Crystal	Symmetry	Theory	Result
ScPdAu4	C2/m	r2SCAN meta-GGA	second-order elastic constant C11 208 GPa; second-order elastic constant C12 123 GPa; second-order elastic constant C13 120 GPa; second-order elastic constant C22 208 GPa; second-order elastic constant C23 105 GPa; second-order elastic constant C33 237 GPa
YNiSn3	Pbcm	r2SCAN meta-GGA	mean Bader basin volume V_Bader of Y 16.7 Å^3; mean Bader basin volume V_Bader of Ni 15.0 Å^3; mean Bader basin volume V_Bader of Sn 27.0 Å^3
CsPbBrCl2	P4/mbm	r2SCAN+rVV10 shifted to the HSE06 gap	calculated E_onset − Eg 0.05 eV; direct absorption onset at α = 10 μm⁻¹ 3.53 eV; α at 589 nm (direct transitions only) 0.00 per μm; ideal solar cell efficiency for a 0.5 μm thick absorber with direct absorption only 8.9 %
Ca2AlRhO6	C2/m	HSE06 hybrid DFT	calculated electronic band gap 0.53 eV
RbNaTlBi	R3m	r2SCAN shifted to the HSE06 gap + SOC	zero-frequency electronic refractive index 4.28; electronic contribution to the dielectric constant 18.3; refractive index at a wavelength of 589 nm 3.11; Δn(λ → ∞) 1.294; birefringence (λ = 589 nm) 0.302; direct absorption onset at α = 1 μm⁻¹ 0.45 eV
NaCeP2Se6	P21/c	r2SCAN+rVV10	magnetic moment 0.10 μ_B/atom
Ca2AgRh3O8	R3m	r2SCAN meta-GGA	ratio of bulk modulus to shear modulus 3.89; vl 5.72 km s⁻¹; transverse sound velocity 2.51 km s⁻¹; Debye velocity 2.83 km s⁻¹; ΘD 359 K; minimal lattice thermal conductivity (k_min) 1.1 W/(m K)
Sc3Ir5Si2	P4/mbm	r2SCAN meta-GGA	calculated electronic band gap 0.00 eV